| Formula | Space group | Method | Decomposition energy ΔEd (compound minus competing phases) [meV atom⁻¹] |
|---|---|---|---|
| Rb₂ZnPdF₆ | I4/m | r2SCAN+rVV10 | 50 |
| Sr₂Ac₆O₁₁ | R3̄m | r²SCAN | 41 |